[LC-ωPBE] an As dangling bond (backed by two Ga and one Al) near the interface of Al2O3 on As-terminated GaAs(001), 1.0 Å into the GaAs from interface 2, the lower As-terminated (001) face of GaAs against Al2O3, total charge 0, reaction: among the atoms of As• + HF, a step that breaks As-H and Al-F and forms As-H and Al-F (remark: one path at one site in one model; a more direct path may be much lower; the dangling bond's spin starts on another atom; an end point may not be fully relaxed; more than one step, with one saddle converged; not checked against measurements): forward barrier = 1.83 eV, reverse barrier = 0.53 eV
[r²SCAN+rVV10] near-interface oxygen vacancy in a-La2O3/a-SiO2, 0.5 Å into the amorphous La2O3 from interface 1, total charge 0, reaction: the O vacancy + H2 → 2 H on its cations (remark: one path at one site in one model; not checked against measurements): forward barrier = 0.14 eV, reverse barrier = 1.04 eV, reaction energy (final less initial state) = -0.91 eV
[r²SCAN+rVV10] silicon dangling bond with three carbon back bonds near the interface between SiO2 and the polar surfaces of 4H-SiC, 0.8 Å into the 4H-SiC from interface 1, the Si face, (0001), of 4H-SiC against SiO2, total charge 0, reaction: Si-H + HCl → Si-Cl + H2 (remark: one path at one site in one model; not checked against measurements): forward barrier = 1.39 eV, reverse barrier = 1.21 eV, reaction energy (final less initial state) = 0.19 eV
[r²SCAN+rVV10] a regular Si-O bond near the interface of SiO2 on the polar faces of Al0.25Ga0.75N, 1.6 Å into the amorphous SiO2 from interface 1, the metal face, (0001), of Al0.25Ga0.75N against SiO2, total charge 0, reaction: Si-O + H2 → Si-H + H-O (remark: one path at one site in one model; may include a change elsewhere in the stack; not checked against measurements): forward barrier = 1.24 eV, reverse barrier = 1.52 eV, reaction energy (final less initial state) = -0.28 eV
[r²SCAN] •Si≡Si3 defect near the SiO2/Si(001) interface, 0.7 Å into the Si from interface 2, total charge +1, reaction: Si-H + H on an anion → bare Si + H2 (remark: one path at one site in one model; the reactants have a lower arrangement; the same calculation in HSE06 missed its lab check): forward barrier = 0.27 eV, reaction energy (final less initial state) = -0.11 eV
[HSE06] unsaturated Si bond with three Si back-bonds near the SiO2/Si0.75Ge0.25(001) interface, Si0.75Ge0.25 being strained to Si, 0.8 Å into the Si0.75Ge0.25 from interface 2, total charge 0, reaction: Si• + H2 → Si-H + H (remark: one path at one site in one model; the released atom ends up bonded, not free; an end point may not be fully relaxed; this method missed its lab check): forward barrier = 1.09 eV
[HISS] near-interface oxygen vacancy in a-HfO2/a-In3GaZn2O8, 1.2 Å into the amorphous In3GaZn2O8 from interface 1, total charge +2, reaction: H in the O vacancy + H on a nearby anion → the vacancy + H2 (remark: one path at one site in one model; the H2 is bound to the site; not checked against measurements): forward barrier = 2.74 eV
[HISS] dangling bond of N3≡Ga• type near the Si3N4 interface with both polar faces of GaN, 0.6 Å into the GaN from interface 1, the Ga face, (0001), of GaN against Si3N4, total charge 0, reaction: Ga• + H2 → Ga-H + H (remark: one path at one site in one model; the released atom ends up bonded, not free; not checked against measurements): forward barrier = 0.61 eV, reverse barrier = 1.43 eV, reaction energy (final less initial state) = -0.82 eV
[HISS] •N≡Al3 center near the interface of Al2O3 on Al0.25Ga0.75N(0001), 1.1 Å into the Al0.25Ga0.75N from interface 2, the N face, (000-1), of Al0.25Ga0.75N against Al2O3, total charge 0, reaction: N• + H2 → N-H + H (remark: one path at one site in one model; the start was held apart, and is no minimum; the H2 is bound to the site; the released atom ends up bonded, not free; a doubtful saddle; no saddle lies above both ends; not checked against measurements): forward barrier = 0.00 eV
[HSE06] •Si≡Si3 defect near the Al2O3/Si(001) interface, 0.5 Å into the Si from interface 2, the lower (001) face of Si against Al2O3, total charge +1, reaction: Si-H + H in a bond of the channel → bare Si + H2 (remark: one path at one site in one model; this method missed its lab check): forward barrier = 0.84 eV, reverse barrier = 0.52 eV, reaction energy (final less initial state) = 0.32 eV
[RPBE] singly coordinated O bonded to one Hf near the a-HfO2/monolayer WSe2 interface, 1.2 Å into the amorphous HfO2 from interface 1, total charge 0, reaction: O-H + H′2 → O-H′ + HH′ (remark: one path at one site in one model; more than one step, with one saddle converged; not checked against measurements): forward barrier = 0.92 eV, reverse barrier = 0.92 eV
[HISS] near-interface oxygen vacancy in a-SiO2/a-InGaZnO4, 6.3 Å into the amorphous InGaZnO4 from interface 2, total charge +1, reaction: H in the O vacancy → the vacancy + H on a nearby anion (remark: one path at one site in one model; not checked against measurements): forward barrier = 1.61 eV, reverse barrier = 0.93 eV, reaction energy (final less initial state) = 0.68 eV
[HSE06] near-interface oxygen vacancy in a-Al2O3/a-In3GaZn2O8, 0.4 Å into the amorphous Al2O3 from interface 2, total charge +1, reaction: H in the O vacancy → the vacancy + H on a nearby anion (remark: one path at one site in one model; not checked against measurements): forward barrier = 1.65 eV
[HSE06] a regular O atom near the interface of HfO2/SiO2 on Si(001), 1.3 Å into the amorphous SiO2 from interface 4, the lower (001) face of Si against SiO2, total charge +1, reaction: H in a bond of the channel → H on the interface's O (remark: one path at one site in one model; not checked against measurements): forward barrier = 1.95 eV, reverse barrier = 1.70 eV, reaction energy (final less initial state) = 0.25 eV
[r²SCAN] host O atom near the interface of a-HfO2 on a-In2O3, 3.7 Å into the amorphous In2O3 from interface 1, total charge +1, reaction: O-H → H on another O, sought towards the channel's middle (remark: one path at one site in one model; not checked against measurements): forward barrier = 0.10 eV, reverse barrier = 0.57 eV, reaction energy (final less initial state) = -0.47 eV
[HISS] •Ge≡Ge3 defect near the GeO2/Ge(001) interface, 1.5 Å into the Ge from interface 2, total charge +1, reaction: Ge-H + H in a bond of the channel → bare Ge + H2 (remark: one path at one site in one model; an end point may not be fully relaxed; more than one step, with one saddle converged; not checked against measurements): forward barrier = 1.02 eV
[r²SCAN] a regular O atom near the interface of Al2O3 on cation-terminated In0.5Ga0.5As(001), 0.6 Å into the amorphous Al2O3 from interface 2, the lower cation-terminated (001) face of In0.5Ga0.5As against Al2O3, total charge +1, reaction: H in a bond of the channel → H on the interface's O (remark: one path at one site in one model; the bonds that change differ from those named; not checked against measurements): forward barrier = 0.60 eV, reverse barrier = 1.16 eV, reaction energy (final less initial state) = -0.56 eV
[r²SCAN] near-interface oxygen vacancy in a-Al2O3/a-InGa3Zn2O8, 6.7 Å into the amorphous InGa3Zn2O8 from interface 2, total charge +2, reaction: H in the O vacancy + H on a nearby anion → the vacancy + H2 (remark: one path at one site in one model; the reactants have a lower arrangement; not checked against measurements): forward barrier = 1.16 eV, reaction energy (final less initial state) = 1.04 eV
[r²SCAN] N(Al)2(Ga) dangling-bond defect near the interfaces of Si3N4 with the polar faces of Al0.25Ga0.75N, 0.8 Å into the Al0.25Ga0.75N from interface 2, the N face, (000-1), of Al0.25Ga0.75N against Si3N4, total charge 0, reaction: N• + H2 → N-H + H (remark: one path at one site in one model; the released atom ends up bonded, not free; the start is hardly a minimum; the H2 is bound to the site; not checked against measurements): forward barrier = 0.00 eV
[r²SCAN] near-interface V_O, monoclinic HfO2(001) on amorphous SiO2, 1.5 Å into the monoclinic HfO2 from interface 1, total charge 0, reaction: the O vacancy + H2 → 2 H on its cations (remark: one path at one site in one model; the H2 is bound to the site; the start was held apart, and is no minimum; a doubtful saddle; no saddle lies above both ends; not checked against measurements): forward barrier = 0.00 eV
[HISS] Si2=N• dangling bond near the Si3N4/Si(001) interface, 1.6 Å into the amorphous Si3N4 from interface 1, total charge 0, reaction: N• + H2 → N-H + H (remark: one path at one site in one model; the dangling bond's spin starts on another atom; the bonds that change differ from those named; not checked against measurements): forward barrier = 1.43 eV, reverse barrier = 1.10 eV, reaction energy (final less initial state) = 0.33 eV
[r²SCAN+rVV10] Si₂Ge≡Si• centre near the HfO2/SiO2/Si0.75Ge0.25(001) interface, Si0.75Ge0.25 pseudomorphically strained to Si, 0.4 Å into the Si0.75Ge0.25 from interface 1, the upper (001) face of Si0.75Ge0.25 against SiO2, total charge 0, reaction: Si• + H2O → Si-OH + H (remark: one path at one site in one model; the released atom ends up bonded, not free; an end point may not be fully relaxed; the start differs between HSE06 and r2SCAN; not checked against measurements): forward barrier = 0.89 eV
[LC-ωPBE] dangling bond on a silicon atom with two nitrogen and one oxygen nearest neighbors, in the vicinity of the Si4O5N2/Si(001) interface, 1.9 Å into the amorphous Si4O5N2 from interface 1, total charge 0, reaction: Si• + H2 → Si-H + H (remark: one path at one site in one model; not checked against measurements): forward barrier = 0.64 eV, reverse barrier = 0.28 eV, reaction energy (final less initial state) = 0.36 eV
[LC-ωPBE] •Si≡Si3 defect near the HfO2/Si(001) interface, 0.7 Å into the Si from interface 2, the lower (001) face of Si against HfO2, total charge 0, reaction: Si• + HCl → Si-Cl + H (remark: one path at one site in one model; the bonds that change differ from those named; the released atom ends up bonded, not free; an end point may not be fully relaxed; not checked against measurements): forward barrier = 0.22 eV